Compound; Symmetry; Case; Method; Remark; Result
InCl3; C2/m; evaluated at temperature T = 300 K; r²SCAN+rVV10; -; "intragranular κ_lat along the a axis (grain size 100 nm) 2.3 W/mK; lattice thermal conductivity κ_L of an individual 100 nm crystallite along the b axis 2.2 W/mK; c-axis lattice thermal conductivity of a single 100 nm grain 0.79 W/mK"
Sn4Te3Se; Cmmm; hole transport; r²SCAN + SOC; The undoped crystal's own electrons and holes change the coefficient by 10 μV/K or more up to 10¹⁹ per cm³ at 300 K, up to 10¹⁹ at 600 K and up to 10²⁰ at 900 K, and the second set's often at heavier doping and lower temperature too. Those values, of which some even have their sign reversed, hang on the overlap, and on giving electrons and holes the same relaxation time. r2SCAN can close a real gap. HSE06 gives these bands no gap; (PF/τ)_max (600 K, abs(S) ≥ 100 μV/K) 73 ×10¹⁰ W/(m K² s)